DFT-PBE gives Bi replacing Ge in GeSi₂O₆ in C2 (1 in 4) a total magnetic moment per cell of 1 μB and a maximum local spin moment of 0.156 μB.